Simulation summary

We ran r2SCAN on ZnO (P63mc) (wurtzite structure, in shear on (10-11) along [-12-10], other stresses relaxed) and found that its bond distance r_Zn–O (bond with the largest elongation, shear strain 29.8%) is 2.013 Å and its bond distance r_Zn–O (bond with the largest elongation, shear strain 31.5%) is 2.033 Å.